Calculated properties

AgCuAl2 in P-6m2
functional: GGA-PBEsol
elastic constant C13: 78.08 GPa
elastic constant C33: 215.2 GPa
elastic constant C44: 38.39 GPa
VRH Poisson's ratio: 0.336
speed of sound (longitudinal, polycrystalline): 5.191 km/s
transverse acoustic velocity v_T in polycrystalline form: 2.580 km/s

MgZn4O5 in R3m
functional: GGA-PBE
elastic constant C13: 80.40 GPa
elastic constant C33: 214.4 GPa
elastic constant C44: 36.03 GPa